| formula | space group | system | functional | remark | vertical emission energy for radiative capture of an electron by the defect in charge state +3 [eV] | vertical valence-band-to-defect transition energy, initial charge +3 [eV] |
|---|---|---|---|---|---|---|
| wurtzite GaN | P63mc | As on N's site next to a vacancy of N, net spin 0 μB at charge +3 and 1 μB at charge +2, in a metastable form at charge +2 | hybrid DFT (HSE06) | one charge is never the lowest (negative U); such energies were too low in their lab check | 1.75 | 1.46 |